Computed values

formula; case; functional; remark; lower limit of log10 of the uptake rate on W(110) over that on Si3N4 (150 °C); lower limit of log10 of the uptake rate on W(110) over that on Si3N4 (250 °C); lower limit of log10 of the uptake rate on W(110) over that on Si3N4 (350 °C); upper limit of log10 of the uptake rate on W(110) over that on Si3N4 (150 °C); upper limit of log10 of the uptake rate on W(110) over that on Si3N4 (250 °C); upper limit of log10 of the uptake rate on W(110) over that on Si3N4 (350 °C)
bare W(110) versus amorphous Si3N4 with 4.3 NH2 and 4.3 NH per nm²; "initial uptake of Mo(CO)6 after the inhibitor CF3COOH (100 Pa; a full layer wherever it stays), precursor at 10 Pa"; transition-state theory on r2SCAN+rVV10 (no better than guessing on published processes); "this method missed its lab check on sticking probabilities; first steps on ideal surfaces, not a film's selectivity; one patch of a glass that a learned potential made; the limits are for a further step that takes 1 s or no time; the slab has a lower form; this approach missed its lab check on selectivity; uptake on Si3N4 may be too high; uptake on W(110) is rough"; 5.4; 1.6; 1.7; 14.6; 12.6; 11.0